Relaxed structures from a DFT study of a Si vacancy near the interface of Al2O3 on Si(001)

They can include metastable forms and reference structures, such as a clean host or a free molecule. Learned potentials proposed many of the starting structures, and made any amorphous part.

A periodic cell (Al108H8O186Si207, charge +1, net moment 1 μB), relaxed in HSE06:
509
Lattice="10.8885 10.8885 0 -10.8885 10.8885 0 0.0498 0.3116 31.9149" pbc="T T T"
O 1.6 15.147 0.03
O 1.359 4.208 0.086
O 3.938 7.132 0.069
O -6.719 7.276 0.185
Si 0.175 5.293 0.548
Si 5.006 5.949 0.511
Si -5.72 6.021 0.535
Si 6.012 10.387 0.504
Si 0.36 16.133 0.542
Si -2.533 2.583 0.55
Si -2.895 8.693 0.637
Si -0.216 0.453 0.686
Si 2.482 3.178 0.74
Si 2.936 8.275 0.728
Si -7.686 8.463 0.746
Si 7.736 8.719 0.651
Si 2.669 14.089 0.73
Si -0.337 11.825 0.915
O -1.233 13.243 0.901
Si 6.804 6.881 1.788
Si 1.313 6.97 1.83
Si 6.876 12.201 1.834
Si -1.003 14.7 1.85
Si 1.49 17.917 1.803
Si -1.371 4.174 1.902
Si -4.044 7.058 1.858
Si 9.489 9.68 1.881
Si -1.37 9.892 1.892
Si 1.378 1.541 2.017
Si 4.008 4.374 1.987
Si 4.32 9.613 1.989
Si -4.771 11.705 2.006
Si 4.191 15.287 1.978
Si 1.562 12.489 2.071
Si -6.474 9.918 2.196
Si -2.654 16.217 2.974
Si -2.691 5.628 3.198
Si 0.013 8.397 3.18
Si -5.554 13.69 3.17
Si 5.552 13.735 3.155
Si 0.026 19.16 3.159
Si 2.634 5.676 3.343
Si 5.562 8.19 3.349
Si -2.838 11.027 3.308
Si 2.911 11.003 3.263
Si 2.75 16.56 3.314
Si -0.042 2.864 3.354
Si -5.334 8.305 3.425
Si -8.156 11.042 3.368
Si 8.203 11.002 3.35
Si 0.186 13.704 3.539
Si -1.346 17.701 4.443
Si -4.054 15.013 4.474
Si -4.025 4.227 4.565
Si -1.337 7.011 4.57
Si -9.548 9.623 4.61
Si 1.437 9.68 4.569
Si 4.2 12.423 4.607
Si -1.353 1.488 4.703
Si 1.332 4.253 4.675
Si 4.093 6.939 4.671
Si -6.772 6.965 4.693
Si 6.879 9.596 4.683
Si -6.85 12.439 4.701
Si -1.388 12.371 4.662
Si 1.483 15.184 4.748
Si -4.021 9.65 4.785
Si -5.401 16.399 5.904
Si -2.636 19.081 5.938
Si 0.028 0.109 5.998
Si -2.701 2.893 6.002
Si 2.697 2.902 6.044
Si -5.391 5.561 5.972
Si -0.003 5.644 5.99
Si -8.151 8.327 6.006
Si 2.756 8.331 5.994
Si 0.035 10.997 5.95
Si 5.516 11.025 5.988
Si -5.442 11.061 6.029
Si 2.831 13.748 6.011
Si -2.722 13.764 5.981
Si 0.019 16.505 5.984
Si -2.639 8.291 6.061
Si 4.13 4.227 7.336
Si 4.12 9.684 7.342
Si 1.395 12.385 7.31
Si -1.338 15.123 7.328
Si -4.048 17.771 7.295
Si -1.313 20.494 7.319
Si 1.368 1.484 7.369
Si -1.34 4.256 7.353
Si -4.046 6.921 7.358
Si 1.401 6.969 7.352
Si -6.799 9.681 7.371
Si -1.271 9.664 7.373
Si -4.053 12.405 7.372
Si 6.854 12.393 7.362
Si 4.163 15.109 7.363
Si 1.387 17.851 7.361
Si 0.011 2.864 8.709
Si -2.686 5.588 8.736
Si 2.782 5.595 8.691
Si -5.414 8.304 8.702
Si 0.065 8.32 8.734
Si 5.491 8.286 8.663
Si -8.153 11.027 8.734
Si -2.657 11.032 8.702
Si 2.744 11.025 8.697
Si 8.231 10.999 8.681
Si 0.028 13.744 8.679
Si -5.42 13.77 8.713
Si 5.495 13.757 8.723
Si -2.687 16.467 8.703
Si 2.773 16.468 8.691
Si 0.046 19.209 8.724
Si 1.406 4.225 10.031
Si 6.861 9.646 10.03
Si -4.022 9.661 10.045
Si -6.774 12.395 10.047
Si 4.111 12.39 10.033
Si 1.397 15.106 10.029
Si -1.331 17.857 10.049
Si -1.329 1.484 10.085
Si -4.036 4.218 10.085
Si -6.761 6.933 10.074
Si 4.143 6.942 10.064
Si -1.319 6.977 10.062
Si -9.506 9.67 10.108
Si 1.405 9.676 10.1
Si -1.316 12.393 10.088
Si -4.041 15.114 10.067
Si -2.712 2.84 11.446
Si 2.743 2.846 11.395
Si -5.358 5.603 11.447
Si 0.051 5.607 11.372
Si -8.132 8.288 11.428
Si -2.675 8.317 11.446
Si 2.772 8.293 11.422
Si 8.208 8.311 11.439
Si 5.515 11.05 11.355
Si -5.367 11.061 11.368
Si -2.709 13.745 11.44
Si 2.74 13.727 11.388
Si -5.35 16.499 11.44
Si 0.042 16.494 11.366
Si 0.024 0.136 11.485
Si 0.033 11.026 11.477
Si -1.345 4.28 12.699
Si -6.706 9.681 12.672
Si 4.188 9.68 12.677
Si -6.723 15.066 12.689
Si 4.154 15.058 12.692
Si -1.345 15.175 12.705
Si 1.402 1.516 12.815
Si 1.388 6.931 12.778
Si -1.363 9.681 12.849
Si -4.057 12.372 12.832
Si 1.406 12.399 12.817
Si 6.822 12.359 12.829
Si 1.376 17.814 12.782
Si -3.987 6.958 12.852
Si 9.516 9.675 12.851
Si -3.985 17.847 12.855
Si 2.829 5.518 14.005
Si 2.82 16.401 14.009
Si -0.049 2.938 14.057
Si -5.361 8.418 14.102
Si 5.529 8.415 14.108
Si -8.028 10.989 14.061
Si 2.862 10.981 14.066
Si -0.044 13.827 14.057
Si -2.607 5.563 14.218
Si -0.005 8.273 14.161
Si 5.446 13.745 14.162
Si -5.435 13.756 14.164
Si -2.604 16.457 14.225
Si -0.016 19.158 14.165
Si -2.733 11.038 14.269
Si 8.145 11.029 14.273
Si 1.444 4.189 15.349
Si -6.736 6.962 15.256
Si 4.156 6.962 15.265
Si -9.449 9.664 15.354
Si 1.447 9.658 15.367
Si 1.443 15.072 15.364
Si -1.396 1.651 15.513
Si -1.384 12.54 15.515
Si -4.045 15.084 15.523
Si 6.834 15.08 15.515
Si -6.787 12.37 15.55
Si 4.105 12.355 15.556
Si -1.286 6.938 15.672
Si -4.114 9.688 15.702
Si 6.773 9.675 15.715
Si -1.287 17.824 15.688
Si 0.465 0.6 16.392
Si 0.47 11.484 16.402
Si 2.149 2.287 16.552
Si -5.186 5.902 16.634
Si 5.704 5.897 16.641
Si 2.677 8.12 16.626
Si 2.162 13.166 16.56
Si 2.673 19.018 16.607
Si 0.518 5.796 16.749
Si 0.524 16.687 16.763
Si -2.909 8.106 17.015
Si -2.919 13.621 17.033
Si 7.948 13.612 17.029
Si -2.91 18.986 17.035
Si -5.28 11.331 17.072
Si 5.604 11.311 17.089
O 1.573 17.902 17.145
O 1.572 7.002 17.167
O -4.033 6.916 17.265
O -4.033 17.793 17.292
O -3.908 12.277 17.495
O 6.972 12.264 17.499
H 0.159 0.323 17.827
H 4.92 5.333 17.754
O -7.305 8.721 17.786
O 3.595 8.703 17.804
H 0.158 11.198 17.831
H 4.934 16.236 17.764
O 2.141 2.362 18.214
O 0.421 5.027 18.193
O 2.195 13.241 18.222
O 0.448 15.933 18.217
O -2.367 8.755 18.386
O 8.519 8.756 18.402
O -2.624 3.35 18.456
O -2.587 14.24 18.462
O 5.218 11.247 18.727
O -5.683 11.278 18.703
Al 1.084 14.512 19.247
Al 1.059 3.625 19.251
O -9.4 10.03 19.292
O 1.509 10.036 19.291
Al -9.285 11.74 19.276
Al 1.639 11.743 19.285
Al -7.165 8.271 19.441
Al -3.852 11.789 19.389
Al 7.039 11.777 19.398
Al 3.745 8.273 19.465
O 2.5 4.679 19.574
O -5.467 7.613 19.598
O 5.449 7.624 19.62
O -2.093 11.502 19.599
O 8.795 11.5 19.605
O 2.518 15.55 19.601
O 0.359 2.047 19.742
Al 1.165 6.058 19.707
O 0.369 12.937 19.69
O -2.979 5.625 19.826
O -5.467 15.616 19.811
O 5.431 15.573 19.827
Al 1.17 16.93 19.759
Al -2.236 9.647 19.92
Al 8.66 9.639 19.939
O -2.948 16.504 19.871
Al -4.639 6.157 20.025
O 2.254 7.478 19.995
Al -4.607 17.054 20.041
O 2.25 18.36 19.996
Al -3.279 3.782 20.12
O -0.198 7.214 20.051
Al -3.23 14.667 20.134
O -0.189 18.089 20.113
Al 0.868 8.777 20.344
O -3.981 10.181 20.29
O 6.925 10.175 20.332
O -4.29 13.196 20.297
O 6.577 13.175 20.309
Al -6.439 11.105 20.374
Al 4.482 11.096 20.422
Al 0.859 19.666 20.362
Al 3.909 4.454 20.549
O 2.933 11.937 20.497
O -7.975 11.955 20.463
O 0.29 4.701 20.563
Al -1.783 6.664 20.642
Al -1.037 12.484 20.623
Al 3.92 15.298 20.582
O 0.305 15.551 20.588
Al -1.066 1.601 20.655
O -6.601 9.415 20.666
O 4.307 9.403 20.712
Al -1.757 17.525 20.724
O -0.71 9.619 20.801
O -0.709 20.534 20.824
Al -4.867 8.734 20.941
Al 6.051 8.719 20.98
O -1.835 3.145 21.127
O -2.818 8.128 21.058
O -2.799 18.999 21.097
O -1.806 14.013 21.158
O -6.731 13.945 21.579
O 4.153 13.911 21.642
O -4.774 6.607 21.774
O 6.134 6.618 21.798
O -5.674 11.637 21.892
O 5.257 11.611 21.945
O 3.422 5.517 21.993
O -0.257 11.808 22.037
Al -8.024 12.804 22.016
Al -5.032 13.399 22.035
O -3.945 14.944 22.048
O 6.936 14.946 22.043
O 3.422 16.364 22.011
O -0.349 0.944 22.13
Al -0.476 4.54 22.11
O 1.39 9.177 22.118
Al 2.844 12.767 22.059
Al 5.876 13.378 22.062
Al -0.447 15.311 22.144
O 1.376 20.063 22.115
O -1.825 5.745 22.182
O -1.792 16.568 22.244
O 1.58 3.148 22.334
O 1.562 13.971 22.409
Al -0.218 10.026 22.503
Al -0.23 20.905 22.542
Al 4.673 6.474 22.748
O -4.696 9.145 22.711
Al 4.664 17.351 22.741
O 6.268 9.133 22.753
Al -2.541 3.141 22.931
Al 2.169 4.69 22.948
Al 8.208 8.433 22.91
Al -2.678 8.452 22.859
Al -4.246 10.937 22.891
Al 6.721 10.931 22.928
O -3.548 12.567 22.911
O 7.404 12.563 22.902
O 0.721 5.663 23.038
Al -2.559 13.997 22.962
Al 2.19 15.513 22.982
Al -3.658 5.588 23.067
Al -3.66 16.453 23.1
O 0.731 16.463 23.063
O -0.892 8.325 23.19
O -2.554 10.227 23.203
O -0.894 19.148 23.166
O -6.922 7.944 23.258
O 4.01 7.972 23.274
O 8.403 10.204 23.314
O 2.198 11.732 23.313
O -8.747 11.82 23.263
Al 0.495 1.965 23.391
O -0.787 3.271 23.373
Al 2.45 8.776 23.423
O -0.81 14.037 23.435
Al 2.4 19.606 23.421
Al 0.453 12.682 23.497
O -3.236 7.161 23.926
O -5.68 13.607 23.927
Al 0.01 17.847 23.937
Al 0.035 7.035 23.966
O 5.33 13.627 23.967
O -5.404 16.442 23.977
O 5.504 16.465 23.978
O -3.22 18.015 23.991
Al -5.947 9.181 24.244
O -0.119 10.803 24.236
O -2.898 4.375 24.278
Al 5.017 9.172 24.294
O -2.934 15.223 24.308
O -0.002 21.519 24.303
O 2.941 4.175 24.433
O -5.209 10.828 24.466
O 5.775 10.818 24.508
O 3.006 15.053 24.464
O 1.48 7.872 24.611
O 1.454 18.678 24.601
O 3.233 9.75 24.743
O -7.746 9.765 24.672
Al -6.174 15.088 24.678
Al 4.783 15.098 24.695
Al -1.754 10.484 24.772
Al 9.236 10.405 24.885
Al -8.925 11.271 24.996
Al -5.946 12.286 25.024
Al 2.193 11.325 25.073
Al 5.133 12.312 25.077
O 0.946 2.085 25.205
O 1.09 12.926 25.274
O -0.611 6.197 25.38
O -0.622 17.027 25.359
Al -1.995 5.086 25.574
Al -3.508 7.688 25.603
O -5.198 8.297 25.617
O -2.365 9.061 25.64
O -7.571 12.425 25.626
O 3.497 12.453 25.645
Al -2.021 15.957 25.578
Al 7.423 7.656 25.687
O 5.738 8.282 25.668
Al 2.261 3.12 25.796
O 8.608 8.991 25.752
Al 2.382 13.998 25.833
O -2.35 11.529 26.069
Al 2.041 8.462 26.232
O 8.624 11.437 26.221
Al 1.944 19.298 26.228
O -3.155 6.121 26.412
O -9.482 10.183 26.481
O 1.532 10.259 26.504
O -5.113 12.887 26.488
O -6.407 15.245 26.453
O 4.555 15.236 26.473
O -3.14 16.966 26.494
O 1.813 4.903 26.613
O 5.923 12.88 26.565
O 1.874 15.745 26.68
O 3.451 18.324 26.739
O -1.025 4.247 26.817
O 3.491 7.428 26.764
O -1.014 15.122 26.786
Al 0.264 16.603 26.922
Al 3.382 5.696 27.034
Al 0.261 5.809 26.958
Al -3.583 12.278 27.005
Al 3.468 16.596 27.043
Al 7.401 12.218 27.181
O 0.759 18.365 27.241
O 0.825 7.588 27.26
Al -2.678 9.777 27.274
Al -5.708 8.111 27.378
Al 5.221 8.096 27.44
Al 8.255 9.711 27.399
O -3.635 8.308 27.648
Al -6.207 13.764 27.621
O 7.26 8.255 27.703
Al 0.426 10.888 27.728
O 2.843 13.737 27.677
O -8.17 13.76 27.665
Al 4.793 13.752 27.673
Al -10.496 10.823 27.791
O -0.966 9.786 27.852
Al -1.268 13.88 27.937
Al -1.209 2.984 27.983
O -2.969 13.544 28.02
Al -3.263 6.609 28.132
O -3.87 10.914 28.06
O -0.95 20.566 28.051
O -5.229 6.545 28.214
O 7.081 10.859 28.228
O -0.221 12.486 28.185
O 7.975 13.52 28.172
Al -3.28 17.433 28.234
O -0.268 1.517 28.333
O 5.681 6.531 28.309
O -6.221 9.412 28.349
O 4.699 9.413 28.387
O -1.442 6.92 28.515
Al -0.291 8.221 28.506
Al -0.25 18.973 28.588
O 0.5 5.266 28.702
O -6.489 12.245 28.734
Al 1.943 15.133 28.672
O 0.447 16.049 28.692
O -1.501 17.759 28.698
Al 1.885 4.209 28.752
O 3.312 5.267 28.806
O 4.483 12.224 28.788
O 3.356 16.189 28.811
Al -8.218 12.44 28.905
O -5.321 14.652 28.9
Al -5.438 10.775 28.962
O -9.097 10.943 28.952
Al 2.772 12.459 28.954
O 5.63 14.678 28.966
Al 5.488 10.725 29.132
O 1.662 11.096 29.113
O -2.921 5.245 29.262
Al 4.978 5.371 29.407
O -2.957 15.996 29.363
Al 5.028 16.309 29.404
Al -3.654 14.387 29.455
Al 7.322 14.533 29.521
Al -1.081 5.429 29.617
O -0.993 3.523 29.671
O -1.079 14.292 29.698
Al -1.102 16.227 29.686
O 1.643 2.73 29.831
O 1.736 13.696 29.796
Al 0.119 13.026 29.932
O 0.626 19.464 29.945
O 0.278 8.867 29.963
Al -0.026 2.097 30.173
Al -9.455 9.965 30.411
Al 1.126 10.169 30.576
O -4.994 10.989 30.669
O 5.715 10.87 30.852
O -3.732 13.343 30.857
O -10.479 11.346 31.048
O -5.47 16.396 31.049
O 5.511 16.552 31.02
H -2.516 8.649 31.145
O -0.626 6.029 31.176
H 8.22 8.69 31.178
O 0.084 11.74 31.179
O 7.537 14.088 31.158
O -0.567 16.778 31.234
O -8.181 9.746 31.509
O 2.354 9.704 31.646
Si -4.365 12.097 31.592
H -7.554 13.73 31.576
H 3.463 13.667 31.582
O -1.106 2.004 31.885
